Computed values

| crystal | symmetry | case | functional | remark | defect formation energy [eV] |
|---|---|---|---|---|---|
| Cr2GeMnS6 | R3, #146 | neutral Cu_i, 30-atom cell, from the pure elements | MACE-MPA-0 (machine-learned potential) | - | 0.39 |
| Sr3LaTaAl3O12 | Amm2 | neutral Sr vacancy (site 1 of 2), 40-atom cell, from the pure elements | WC | doubtful: it includes the strain energy of another functional's geometry | 9.21 |